Computed values

crystal, system, theory, remark, result
H-terminated Si(001)-2×1 (except at the reaction site), "reaction F* + H* → HF(g) (recombinative desorption) at the two atoms of one dimer (Si-F and Ge-H), simulation box cross-sectional area: 2.36 nm2", rev-vdW-DF2//r2SCAN+rVV10, r2SCAN+rVV10 missed its lab check on barriers, "activation barrier 2.29 eV; reverse barrier (from the adsorbed products) 0.06 eV; overall barrier (largest rise from any state to a later one, desorption included) 2.52 eV"
otherwise adsorbate-free Si(001)-(2×1), "reaction SiH2* → SiH* + H* (decomposition of an adsorbed fragment; the group's H moves to a surface Si atom that is bonded to its site) bridging neighbouring atoms of two dimers in one row (Si and Si), slab model with a 2.36 nm² lateral cell", r2SCAN+rVV10, this method missed its lab check on barriers; the reference surface relaxed to a lower form, activation barrier 1.02 eV; reverse barrier 0.90 eV
clean Mo(110), "reaction MoCl5 → MoCl4* + Cl* at a full inhibitor layer of methanethiol (bound by MeSH → CH3S* + ½ H2; 7.8 per nm²), 1.54 nm² of surface per supercell", rev-vdW-DF2//r2SCAN+rVV10, "not checked against measurements; an unconfirmed saddle; the adsorbed precursor is ionized, so this holds only at about one per cell", activation barrier (from the adsorbed state) 1.39 eV
clean W(110), "reaction pyrrole → C4H4N* + H* (by C-H scission), 1.13 nm² of surface per supercell", rev-vdW-DF2//r2SCAN+rVV10, r2SCAN+rVV10 missed its lab check on barriers, activation barrier (from the adsorbed state) 0.87 eV; transition-state energy (relative to the separated reactants) -1.50 eV
H-covered 4H-SiC(000-1) with bilayer steps, "reaction NH3(g) + H* → NH2* + H2(g) (exchange with a surface group; the two bonds swap partners) at a surface Si atom at a step's edge, 2.62 nm² cell", ωB97M-V//r2SCAN+rVV10 with a CCSD(T) cluster correction, not checked against measurements, "activation barrier (from the adsorbed state) 2.84 eV; transition-state energy (relative to the separated reactants) 2.60 eV; reverse barrier (from the adsorbed products) 3.04 eV; overall barrier (largest rise from any state to a later one, desorption included) 2.84 eV"
(101)-oriented α-cristobalite SiO2 with 4.9 single surface silanol groups per square nanometer, "etch step (*O)GeF3 + H2O(g) → *OH + GeF3(OH)(g) (H2O breaking the last Ge-O back bond; once the site has reacted with 2 HF; Ge in place of the reacting Si atom; the site also has a dative bond to *OH), simulation box with 1.63 nm² in-plane area", RPBE//r2SCAN+rVV10, r2SCAN+rVV10 missed its lab check on barriers, "activation barrier (from the adsorbed state) 0.95 eV; transition-state energy (relative to the separated reactants) 0.77 eV; reverse barrier (from the adsorbed products) 1.47 eV; overall barrier (largest rise from any state to a later one, desorption included) 0.95 eV"
YF3(010), "ligand transfer F* + BCl3 → Cl* + BFCl2, which hands Cl to a top Y atom (originally bonded to 8 F), periodic surface cell, 1.66 nm² in area", RPBE//r2SCAN+rVV10, r2SCAN+rVV10 missed its lab check on barriers; a lower path may exist; the saddle may be that of another motion, "activation barrier (from the adsorbed state) 0.20 eV; transition-state energy (relative to the separated reactants) 0.52 eV; reverse barrier (from the adsorbed products) 0.38 eV; overall barrier (largest rise from any state to a later one, desorption included) 0.52 eV"
"native oxide of Co metal (wurtzite CoO(0001) model, 5.7 bridging OH groups per nm²)", "reaction C5H7O2* + H* → Hacac at a full inhibitor layer of acetylacetone (enol) (bound by Hacac + OH* → C5H7O2* + H2O; 2.8 per nm²), 1.40 nm² of surface per supercell", optB88-vdW//r2SCAN+rVV10, r2SCAN+rVV10 missed its lab check on layers' densities and losses; this method nearly closes the oxide's gap, activation barrier 1.49 eV; reaction energy (to the adsorbed products) 1.06 eV; reaction energy (to the separated products) 2.35 eV; desorption energy of the gaseous product 1.28 eV
β-Si3N4(0001) with 6.0 × 10^14 cm⁻² NH2 and 6.0 × 10^14 cm⁻² NH, "etch step (*N)2(*NH)SiF + H2(g) → (*N)2SiHF···*NH2 (H2 adding across the Si-N back bond (to *NH)), periodic surface cell, 1.50 nm² in area", HSE06-D3(BJ)//r2SCAN+rVV10, r2SCAN+rVV10 missed its lab check on barriers, activation barrier (from the adsorbed state) 2.61 eV; transition-state energy (relative to the separated reactants) 2.56 eV; reverse barrier 0.91 eV
"α-Al2O3(0001), hydroxylated, 15.3 bridging OH groups/nm²", "reaction O-AlMe2* + O3 → O-AlMe(OOOMe)* (oxidant's insertion; following O-H* + AlMe3 → O-AlMe2* + CH4; the grafted Al is bonded to one O and one OH of the surface), slab model with a 1.37 nm² lateral cell", HSE06-D3(BJ)//r2SCAN+rVV10, not checked against measurements; a barrierless path may exist; a lower path may exist; a spin crossing wasn't calculated; its electronic state is in doubt; one determinant describes ozone poorly; the surface has already gained unpaired spins, activation barrier (from the adsorbed state) 0.31 eV; overall barrier (largest rise from any state to a later one) 0.31 eV
bare Cu(111), "reaction RuO4 → RuO4* (between the inhibitors) at a full inhibitor layer of butylphosphonic acid (bound by BuPO3H2 → PC4H10O3* + ½ H2; 5.4 per nm²), less one molecule per cell,, 1.48 nm² cell", r2SCAN+rVV10, "not checked against measurements; the adsorbed precursor is ionized, so this holds only at about one per cell; the inhibitors move aside, over an unknown barrier; the reference layer relaxed to a lower form; the top may be a constrained point on the way into the layer", activation barrier (from the adsorbed state) 0.48 eV
clean NiO(100) surface, "etch step *Ni + *OH + HCl(g) → *Ni-Cl + H2O(g) (HCl turning OH into H2O; once the site has reacted with 1 HCl), periodic surface cell, 1.38 nm² in area", r2SCAN+rVV10, not checked against measurements; a barrierless path may exist; no Hubbard U, activation barrier (from the adsorbed state) 0.69 eV; transition-state energy (relative to the separated reactants) 0.06 eV; reverse barrier (from the adsorbed products) 0.09 eV
fluorine-passivated wurtzite ZnO(10-10) with 11.9 fluorine atoms per nm², "ligand transfer F* + TiCl4 → Cl* + TiFCl3, which hands Cl to a top Zn atom (originally bonded to 4 F and 1 O; already with 1 Cl in place of as many F), periodic surface cell, 1.34 nm² in area", r2SCAN+rVV10, "this method missed its lab check on barriers; no saddle was found; the barrier from the intact adsorbed state is unknown; the surface is metastable, as it has a lower form", "activation barrier (from the start of the path) 0.00 eV; overall barrier (largest rise from any state to a later one, desorption included) 0.92 eV"
otherwise H-covered Ge(110), "reaction SiH3Cl(g) → SiH3* + Cl* (dissociative adsorption) at two bonded surface atoms (bare Ge and bare Ge), 1.36 nm² cell", HSE06-D3(BJ)//r2SCAN+rVV10 with a ωB97M-V cluster correction, r2SCAN+rVV10 missed its lab check on barriers, activation barrier (from the adsorbed state) 0.60 eV; transition-state energy (relative to the separated reactants) 0.12 eV; reverse barrier 1.82 eV; overall barrier (largest rise from any state to a later one) 0.60 eV
clean TiSi2(001) with the C54 structure, "reaction SiMe2(NMe2)2 → C6H17N2Si* + H* (by C-H scission; SiMe2(NMe2)2 = bis(dimethylamino)dimethylsilane), 1.57 nm² of surface per supercell", rev-vdW-DF2//r2SCAN+rVV10, r2SCAN+rVV10 missed its lab check on barriers; the slab has a lower form, activation barrier (from the adsorbed state) 0.86 eV; transition-state energy (relative to the separated reactants) -0.35 eV
bare Co(0001), "reaction Ru(tmm)(CO)3 → C7H5O3Ru* + H* (by C-H scission; Ru(tmm)(CO)3 = tricarbonyl(trimethylenemethane)ruthenium), 0.84 nm² cell", r2SCAN+rVV10, this method missed its lab check on barriers; the adsorbed molecule has a nearly broken bond, activation barrier (from the adsorbed state) 0.63 eV